Within r2SCAN+rVV10, ZrCp(NMe2)3 adsorbed on bare Pt(111) (0.94 intact molecules per nm²) is found to have a shortest N(adsorbate)-Pt(surface) bond length of 2.13 Å, a largest adsorption-induced change in Zr-N bond length of 0.150 Å, a largest adsorption-induced change in Zr-C bond length of 0.103 Å and a largest adsorption-induced change in C-N bond length of 0.026 Å.